First-principles data

Ta3GeSn2 (P3m1, trigonal) was studied in PBE, where its ΔEf equals 0.41 eV/atom. zirconium cobalt hydride (Cmcm, orthorhombic) (ferromagnetic order) was studied in PBEsol, where its nearest-neighbor distance averaged over all atoms equals 1.729 Å. Within PET-OMat-S (machine-learned potential), CuCo2MnGe2 (P-3m1, trigonal) (+2.25% shear, axes [1-100] and [0001]) is found to have a total energy per atom referenced to zero strain of 0.536 meV atom⁻¹ and a tangential stress of 0.630 GPa. MoAl (Cmmm, orthorhombic) (ε_[100] = +4.5%, uniaxial) was studied in PET-OMat-S (machine-learned potential), where its average volume per atom equals 15.4 A^3/atom. Within LDA, zinc-blende CdTe (F-43m) (-0.75% biaxial strain in the (001) plane) is found to have a total energy per atom referenced to zero strain of 0.527 meV atom⁻¹ and an avg. in-plane stress (+ = tension) of -0.337 GPa. LaYCr2O6 (R3, rhombohedral) (ε_[0001] = +2%, uniaxial) was studied in PBE, where its average volume per atom equals 11.6 A^3/atom. Within PBEsol, Rb4GaVF12 (P-3m1) (-3% uniaxial strain along [0001]) (remark: doubtful) is found to have a calculated energy band gap of 1.19 eV. TlSe-type TlInS2 (I4/mcm) (+3% shear strain between [001] and [100]) was studied in r²SCAN, where its nearest-neighbor distance averaged over all atoms equals 2.700 Å, its min. S–1NN distance equals 2.495 Å and its distance from S to its farthest first-shell neighbor equals 2.502 Å.